amorphous InGaZnO4 of low density (5.24 g/cm³), O vacancy holding one H (charge 0; as H on metal; the missing O was bonded to 2 Ga and 1 Zn; nearest metals Ga at 1.7 Å, Ga at 1.8 Å, Zn at 3.1 Å, Zn at 3.4 Å and In at 3.8 Å)
functional: LAK on r2SCAN geometries
remark: not checked against measurements; a learned potential made the glass; this form is never the stable one in HSE06
rms EPR linewidth ΔB_rms (whole pattern, In, Ga and H hyperfine structure): 115.4 mT
standard deviation σ of the entire In, Ga and H hyperfine pattern in ESR after removing the nucleus with the largest contribution: 79.7 mT
spin-density participation ratio normalised to a cell of about 170 atoms: 0.039

amorphous InGaZnO_x (In/Ga/Zn molar ratio 2/3/1), O vacancy (charge +1; the missing O was bonded to 1 In and 2 Ga; nearest metals Ga at 1.8 Å, In at 2.3 Å, Ga at 2.6 Å, Ga at 3.4 Å and Ga at 3.8 Å)
functional: DFT-r2SCAN
remark: not checked against measurements; a learned potential made the glass; this form is never the stable one in HSE06
rms EPR linewidth ΔB_rms (whole pattern, In, Ga and H hyperfine structure): 106.7 mT
standard deviation σ of the entire In, Ga and H hyperfine pattern in ESR after removing the nucleus with the largest contribution: 40.1 mT
spin-density participation ratio normalised to a cell of about 170 atoms: 0.030